First-principles data

formula & system & theory & remark & initial-state O 1s binding-energy shift (relative to its element's mean in the defect-free film) [eV] & initial-state O 1s binding-energy shift (relative to the same atom without the defect) [eV] \\
\hline
amorphous In-Ga-Zn oxide (In:Ga:Zn = 5:1:6) & O atom (bonded to 2 In and 2 Zn; 2.91 Å from the defect) at an O vacancy holding one H (charge -1; as H on metal; the missing O was bonded to 4 In; nearest metals In at 1.5 Å, In at 2.1 Å, In at 2.2 Å, In at 2.5 Å and Zn at 3.7 Å) & DFT (r2SCAN) & not checked against measurements; a learned potential made the glass; it may ionize in a larger cell; metals trap two of the electrons, and in HSE06 such forms are almost never as stable as charge +1; without the cell's charged background, about 0.2 eV higher per unit of positive charge; with the core hole its sign may differ & 0.26 & 0.17 \\
amorphous In2O3 & O atom (bonded to 4 In; 3.40 Å from the defect) at interstitial H (charge +1; as a hydroxyl; nearest metals In at 2.5 Å, In at 2.6 Å, In at 2.6 Å, In at 3.0 Å and In at 3.4 Å) & DFT (r2SCAN) & not checked against measurements; a learned potential made the glass; without the cell's charged background, about 0.2 eV higher per unit of positive charge; with the core hole its sign may differ & -0.07 & 0.08 \\
amorphous In-Zn oxide (In:Zn = 1:2) & O atom (neighbours Zn at 2.01 Å (which has 4 O), Zn at 2.01 Å (5 O), In at 2.14 Å (6 O), In at 2.22 Å (6 O); 3.49 Å from the defect) at an O vacancy holding one H (charge +1; as H on metal; the missing O was bonded to 2 In and 2 Zn; nearest metals Zn at 1.9 Å, In at 2.1 Å, In at 2.2 Å, Zn at 2.7 Å and Zn at 3.4 Å) & DFT (r2SCAN) & not checked against measurements; a learned potential made the glass; includes a lasting rearrangement of the glass; without the cell's charged background, about 0.2 eV higher per unit of positive charge; with the core hole its sign may differ & -0.20 & -0.35 \\
non-crystalline In–Ga–Zn oxide with [In]:[Ga]:[Zn] = 1:3:6 & O atom (bonded to 4 Zn; 2.74 Å from the defect) at interstitial H (charge -1; as H on metal; nearest metals Zn at 1.6 Å, Zn at 1.8 Å, Ga at 2.5 Å, Zn at 3.1 Å and Zn at 3.3 Å) & DFT (r2SCAN) & not checked against measurements; a learned potential made the glass; usually not the lowest form at this charge; without the cell's charged background, about 0.2 eV higher per unit of positive charge; with the core hole its sign may differ & -0.06 & -0.12 \\
In-Zn-O in the amorphous phase (In:Zn at. ratio 2:1) & O atom (bonded to 3 In and 1 Zn; 3.62 Å from the defect) at an O vacancy holding two H (charge 0; as two H on metals; the missing O was bonded to 4 In; nearest metals In at 1.7 Å, In at 2.4 Å, In at 2.4 Å, In at 2.8 Å and Zn at 3.7 Å) & DFT (r2SCAN) & not checked against measurements; a learned potential made the glass; includes a lasting rearrangement of the glass; with the core hole its sign may differ & 0.26 & 0.13 \\
non-crystalline In–Ga–Zn oxide with [In]:[Ga]:[Zn] = 1:4:1 & O atom (bonded to 1 In, 1 Ga and 1 Zn; to 1 In, 1 Ga and 2 Zn without the defect; 3.99 Å from the defect) at an O vacancy (charge +2; the missing O was bonded to 2 Ga and 1 Zn; nearest metals Zn at 2.0 Å, Ga at 2.3 Å, Ga at 2.6 Å, In at 3.0 Å and Ga at 3.7 Å) & DFT (r2SCAN) & not checked against measurements; a learned potential made the glass; includes a lasting rearrangement of the glass; without the cell's charged background, about 0.2 eV higher per unit of positive charge; with the core hole its sign may differ & -0.17 & -0.26 \\
Ga-Zn-O in the amorphous phase (Ga:Zn at. ratio 2:1) & O atom (bonded to 1 Ga and 2 Zn; 3.23 Å from the defect) at an O vacancy holding one H (charge +1; as H on metal; the missing O was bonded to 3 Ga; nearest metals Ga at 1.8 Å, Ga at 1.9 Å, Ga at 2.9 Å, Ga at 3.5 Å and Zn at 3.5 Å) & DFT (r2SCAN) & not checked against measurements; a learned potential made the glass; without the cell's charged background, about 0.2 eV higher per unit of positive charge; with the core hole its sign may differ & -0.19 & 0.26 \\
In-Ga-O in the amorphous phase (In:Ga at. ratio 1:2) & O atom (bonded to 1 In and 2 Ga; 2.81 Å from the defect) at an O vacancy (charge +2; the missing O was bonded to 2 In and 1 Ga; nearest metals In at 2.2 Å, In at 2.3 Å, Ga at 2.8 Å, Ga at 3.3 Å and Ga at 3.5 Å) & DFT (r2SCAN) & not checked against measurements; a learned potential made the glass; includes a lasting rearrangement of the glass; without the cell's charged background, about 0.2 eV higher per unit of positive charge; with the core hole its sign may differ & 0.02 & 0.25 \\
non-crystalline In–Ga–Zn oxide with [In]:[Ga]:[Zn] = 1:1:2 & O atom (bonded to 1 In and 3 Zn; 3.07 Å from the defect) at an O vacancy holding one H (charge -1; as H on metal; the missing O was bonded to 2 In and 2 Zn; nearest metals Zn at 1.9 Å, In at 2.1 Å, Zn at 2.7 Å, In at 3.0 Å and Ga at 3.2 Å) & DFT (r2SCAN) & not checked against measurements; a learned potential made the glass; metals trap two of the electrons, and in HSE06 such forms are almost never as stable as charge +1; without the cell's charged background, about 0.2 eV higher per unit of positive charge; with the core hole its sign may differ & 0.15 & -0.01 \\
non-crystalline In–Ga–Zn oxide with [In]:[Ga]:[Zn] = 1:3:2 & O atom (bonded to 2 Ga and 1 Zn; 2.61 Å from the defect) at interstitial H (charge -1; as H on metal; nearest metals Ga at 1.8 Å, In at 2.1 Å, Ga at 2.5 Å, Zn at 2.6 Å and Ga at 2.6 Å) & DFT (r2SCAN) & not checked against measurements; a learned potential made the glass; usually not the lowest form at this charge; without the cell's charged background, about 0.2 eV higher per unit of positive charge; with the core hole its sign may differ & -0.40 & -0.34 \\
amorphous InGaZnO4 & O atom (bonded to 1 In and 2 Ga; 3.19 Å from the defect) at interstitial H (charge -1; as a hydroxyl; nearest metals Ga at 2.6 Å, Ga at 2.7 Å, In at 2.9 Å, Ga at 3.0 Å and Ga at 3.4 Å) & DFT (r2SCAN) & not checked against measurements; a learned potential made the glass; metals trap two of the electrons, and in HSE06 such forms are almost never as stable as charge +1; includes a lasting rearrangement of the glass; without the cell's charged background, about 0.2 eV higher per unit of positive charge; with the core hole its sign may differ & 0.34 & -0.08 \\
In-Ga-O in the amorphous phase (In:Ga at. ratio 1:1) & O atom (bonded to 2 In and 2 Ga; 2.87 Å from the defect) at an O vacancy with one H 2.6 Å away (charge -1; as H on metal; the missing O was bonded to 2 In and 1 Ga; the metals nearest to the vacant site are Ga at 1.6 Å, In at 1.9 Å, In at 2.0 Å, Ga at 3.6 Å and In at 3.7 Å) & DFT (r2SCAN) & not checked against measurements; a learned potential made the glass; metals trap two of the electrons, and in HSE06 such forms are almost never as stable as charge +1; without the cell's charged background, about 0.2 eV higher per unit of positive charge; with the core hole its sign may differ & -0.30 & -0.10 \\
non-crystalline In–Ga–Zn oxide with [In]:[Ga]:[Zn] = 3:1:1 & O atom (bonded to 2 In and 1 Ga; 3.24 Å from the defect) at an O vacancy (charge +2; the missing O was bonded to 4 In; nearest metals In at 2.2 Å, In at 2.4 Å, In at 2.5 Å, In at 2.8 Å and Zn at 3.3 Å) & DFT (r2SCAN) & not checked against measurements; a learned potential made the glass; includes a lasting rearrangement of the glass; without the cell's charged background, about 0.2 eV higher per unit of positive charge; with the core hole its sign may differ & -0.40 & 0.20 \\
amorphous Ga2O3 & O atom (bonded to 3 Ga; 2.55 Å from the defect) at an O vacancy holding one H (charge -1; as H on metal; the missing O was bonded to 3 Ga; nearest metals Ga at 1.6 Å, Ga at 1.9 Å, Ga at 2.1 Å, Ga at 3.2 Å and Ga at 3.4 Å) & DFT (r2SCAN) & not checked against measurements; a learned potential made the glass; metals trap two of the electrons; without the cell's charged background, about 0.2 eV higher per unit of positive charge; with the core hole its sign may differ & -0.58 & -0.04 \\
amorphous Ga-Zn oxide (Ga:Zn = 1:1) & O atom (bonded to 2 Ga and 2 Zn; 3.72 Å from the defect) at interstitial H (charge +1; as a hydroxyl; nearest metals Ga at 2.4 Å, Zn at 2.4 Å, Ga at 3.0 Å, Zn at 3.1 Å and Zn at 3.5 Å) & DFT (r2SCAN) & not checked against measurements; a learned potential made the glass; without the cell's charged background, about 0.2 eV higher per unit of positive charge; with the core hole its sign may differ & 0.60 & -0.03 \\
In-Ga-O in the amorphous phase (In:Ga at. ratio 3:1) & O atom (bonded to 4 In; 1.82 Å from the defect) at interstitial H (charge -1; as a hydroxyl; nearest metals In at 2.6 Å, In at 2.6 Å, In at 2.7 Å, In at 2.7 Å and In at 3.1 Å) & DFT (r2SCAN) & not checked against measurements; a learned potential made the glass; metals trap two of the electrons, and in HSE06 such forms are almost never as stable as charge +1; includes a lasting rearrangement of the glass; without the cell's charged background, about 0.2 eV higher per unit of positive charge; with the core hole its sign may differ & -0.31 & 0.08 \\